DFT results

Crystal & Case & Method & Remark & Arrhenius E$_{a}$ for molecular desorption at 250 °C [eV] & log10[k$_{des}$,mol (s⁻¹)] at 150 °C & log10[k$_{des}$,mol (s⁻¹)] at 250 °C & log10[k$_{des}$,mol (s⁻¹)] at 350 °C \\
\hline
OH-terminated amorphous SiO$_{2}$ (4.1 OH nm⁻²) & Mo(CO)6 adsorbed on a full inhibitor layer of butyltrihydroxysilane (bound by Si(nBu)(OH)3 + H* → SiC4H11O2* + H2O; 2.8 per nm²), less one molecule per cell,, 1.45 nm² periodic slab model & transition-state theory on ωB97M-V//r2SCAN+rVV10 & not checked against measurements; one patch of a glass that a learned potential made; the slab has a lower form; with estimated vibrations & 0.75 & 7.4 & 9.2 & 10.3 \\